Computed values

When a free-standing (001) nanofilm (thickness 1.14 nm) of tetragonal tantalum monophosphide (TaP) [I4_1md] (asymmetric slab of 8 atomic layers, ordered N adlayer (9 atoms/nm²) on the Ta-terminated top surface) is calculated with RPBE on rescaled r²SCAN geometries, the N(EF) per atom of the conductor is 0.391 states/(eV atom). When random substitution of molybdenum by carbon in cubic trimolybdenum silicide (Mo3Si) [Pm-3n] (6.2 defects per 100 lattice sites, i.e. 8% of the Mo sublattice) is calculated with r²SCAN on PBEsol geometries (remark: many defects may have changed form on relaxing), the electronic density of states at the Fermi energy, N(EF) is 0.49 states/(eV atom). We ran DFT-PBEsol on random substitution of aluminum by chlorine in tetragonal copper dialuminide (CuAl2) [I4/mcm] (11.9 defects per 100 lattice sites, i.e. 18% of the Al sublattice) (remark: the lattice partly rebuilt itself on relaxing; a cell changed shape, which a film might not allow) and found that its electronic density of states at the Fermi energy, N(EF) is 0.29 states/(eV atom). We ran LDA on PBEsol geometries on random substitution of titanium by iridium in orthorhombic titanium disilicide (TiSi2) [Fddd] (2.9 defects per 100 lattice sites, i.e. 9% of the Ti sublattice) and found that its electronic density of states at the Fermi energy, N(EF) is 0.34 states/(eV atom). We ran LDA on PBEsol geometries on random substitution of silicon by rhodium in orthorhombic rhodium monosilicide (RhSi) [Pnma] (12.0 defects per 100 lattice sites, i.e. 24% of the Si sublattice) (remark: the lattice partly rebuilt itself on relaxing; a cell changed shape, which a film might not allow; not fully relaxed) and found that its electronic density of states at the Fermi energy, N(EF) is 0.59 states/(eV atom). We ran PBEsol on rescaled r²SCAN geometries on a free-standing (010) nanofilm (thickness 0.39 nm) of orthorhombic Cu3Al [Pmmn] (Al/Cu-terminated on both sides, 3 atomic layers, axes chosen so that a is shorter than b) and found that its electronic density of states at the Fermi energy, N(EF) is 0.395 states/(eV atom). When a freestanding nanowire (growth direction [111], diameter 0.77 nm) of cubic ScAl [Pm-3m] (modeled as a periodic Al7Sc7 cell of 14 atoms) is calculated with PBEsol on rescaled r²SCAN geometries (remark: partly reconstructed from the ideal cut), the electronic density of states at the Fermi energy, N(EF) is 0.807 states/(eV atom). When a freestanding nanowire (growth direction [010], diameter 0.57 nm) of orthorhombic palladium monosilicide (PdSi) [Pnma] (modeled as a periodic Pd3Si3 cell of 6 atoms) is calculated with RPBE on rescaled r²SCAN geometries, the broadened density of states at the Fermi level (EF in the band gap) is 0.283 states/(eV atom). When a free-standing 1.19 nm diameter [110] nanowire of Al2Sc [Fd-3m] (33 atoms per repeat, as Al22Sc11) is calculated with DFT (r2SCAN) (remark: magnetic here, unlike the bulk, perhaps spuriously), the electronic density of states at the Fermi energy, N(EF) is 0.504 states/(eV atom). We ran LDA on PBEsol geometries on atomic site-swapping disorder in cubic gold dialuminide (AuAl2) [Fm-3m] (long-range order parameter S = 0.00, with 1 fully ordered and 0 fully disordered) (remark: the lattice partly rebuilt itself on relaxing; a cell changed shape, which a film might not allow; not fully relaxed) and found that its electronic density of states at the Fermi energy, N(EF) is 0.31 states/(eV atom) and its excess energy per atom over the defect-free crystal is 0.290 eV atom⁻¹. When randomly placed V atoms on Ni sites in NiSi [Pnma] (3.1 per 100 lattice sites, or 6% of the Ni sites, begun with parallel moments) is calculated with DFT-PBEsol, the electronic density of states at the Fermi energy, N(EF) is 0.34 states/(eV atom). When amorphous Ru48Ta12N40 (melt-quenched) is calculated with r²SCAN on PBEsol geometries (remark: some light atoms bonded to each other; a learned potential made the glass), the D(EF) is 0.56 states/(eV atom). When random substitution of molybdenum by copper in cubic molybdenum (Mo) [Im-3m] (c = 3.0/100 per lattice site) is calculated with DFT-PBEsol, the electronic density of states at the Fermi energy, N(EF) is 0.58 states/(eV atom). When random substitution of nickel by molybdenum in cubic nickel monoaluminide (NiAl) [Pm-3m] (2.8 defects per 100 lattice sites, i.e. 6% of the Ni sublattice) is calculated with LDA on PBEsol geometries, the electronic density of states at the Fermi energy, N(EF) is 0.42 states/(eV atom). We ran PBEsol + non-self-consistent spin-orbit coupling on rescaled r²SCAN geometries on a free-standing 0.58 nm diameter [110] nanowire of Nb3Al [Pm-3n] (11 atoms per repeat, as Al3Nb8) (remark: partly reconstructed from the ideal cut; functionals differ widely on its moments; run without spin, though it may be magnetic) and found that its electronic density of states at the Fermi energy, N(EF) is 1.09 states/(eV atom). We ran RPBE on rescaled r²SCAN geometries on a free-standing (10-11) nanofilm (thickness 2.9 nm) of hexagonal titanium (Ti) [P6_3/mmc] (26 atomic layers, Ti termination top and bottom, bulk-truncated d12 = 0.37 Å) (remark: functionals differ widely on its moments) and found that its electronic density of states at the Fermi energy, N(EF) is 0.974 states/(eV atom).